Within PET-OMAD-S (machine-learned potential), Cs₂TeSe₂ (#36) (uniaxially strained by -0.8% along [010]) is found to have an energy relative to the unstrained cell of 0.210 meV/atom and a uniaxial stress, positive in tension of -0.226 GPa.
Nb₂Ge (#164) was studied in LDA, where its density of states within about 0.2 eV of the Fermi level equals 0.570 states/eV per atom and its mean Fermi velocity equals 5.145 10⁵ m/s.
PdCo₂Ru₂Si₁₀ (#160) was studied in SCAN, where its density of states within about 0.4 eV of the Fermi level equals 0.335 states/eV per atom.
WSTe (#6) (uniaxially strained by -3% along [010]) was studied in r²SCAN+D3(BJ), where its lattice constant a equals 5.941 Å, its lattice constant b equals 3.232 Å, its lattice constant c equals 13.74 Å, its density equals 8.649 g/cm³, its mean distance to the nearest neighbour equals 2.527 Å and its shortest distance from W to its first shell of neighbours equals 2.387 Å.
HfSi₃O₈ (#3) was studied in LDA, where its theoretical smallest direct gap equals 4.642 eV.
Within r2SCAN, β-silicon nitride (#176) (+2% isotropic strain within the (101̄0) plane) is found to have a hole mass (harmonic mean over directions) of 1.008 m_e.
Within PET-MAD-S 1.6 (machine-learned potential), beta-MoGe2 (I4/mmm) (-1% biaxial strain in the (001) plane) is found to have a lowest optical phonon at the zone centre (negative if imaginary) of 189.5 cm⁻¹.
Hg₃Mg₅S₄Se₄ (#160) (+3% isotropic strain within the (0001) plane) was studied in PET-OMAD-S (machine-learned potential), where its volume equals 26 Å³ per atom.